{"formula": "monoclinic strontium neptunium vanadium oxide Sr2NpVO6", "sg": "P21/c", "xc": "DFT-r2SCAN", "site moments (Np) [μB]": 1.96, "site moments (V) [μB]": 1.37}
{"formula": "orthorhombic Fe5Ir intermetallic", "sg": "Cmmm", "xc": "DFT-r2SCAN", "site moments (Ir) [μB]": 0.75}
{"formula": "monoclinic iron silicide Fe10Si", "sg": "C2/m", "xc": "DFT-r2SCAN", "site moments (Si) [μB]": -0.14}
{"formula": "NiPt5", "sg": "P-62m", "xc": "DFT-r2SCAN", "site moments (Ni) [μB]": 1.12}
{"formula": "monoclinic thallium copper gallium fluoride TlCuGaF6", "sg": "C2", "xc": "DFT-r2SCAN", "site moments (Cu) [μB]": 0.78}
{"formula": "orthorhombic potassium mercury fluoride KHg2F7", "sg": "Cmmm", "xc": "DFT-r2SCAN", "site moments (Hg) [μB]": 0.18}
{"formula": "trigonal At1 Ni1 O6 Tl1", "sg": "P312", "xc": "r2SCAN+U", "site moments (Ni) [μB]": 1.66, "site moments (O) [μB]": 0.04}
{"formula": "monoclinic Fe2Pt4Cu3 intermetallic", "sg": "C2/m", "xc": "DFT-r2SCAN", "site moments (Fe) [μB]": 3.38}
{"formula": "triclinic potassium plutonium tin chloride KPuSn2Cl8", "sg": "P-1", "xc": "r2SCAN+rVV10", "site moments (Pu) [μB]": 4.72}
{"formula": "tetragonal barium scandium germanide BaScGe", "sg": "P4/nmm", "xc": "DFT-r2SCAN", "site moments (Ba) [μB]": 0.12, "site moments (Sc) [μB]": 0.33, "site moments (Ge) [μB]": -0.05}
{"formula": "orthorhombic triiron boride", "sg": "Cmcm", "xc": "DFT-r2SCAN", "site moments (B) [μB]": -0.21}
{"formula": "tetragonal CoNi9Ga2 intermetallic", "sg": "P4/mmm", "xc": "DFT-r2SCAN", "site moments (Co) [μB]": 2.11}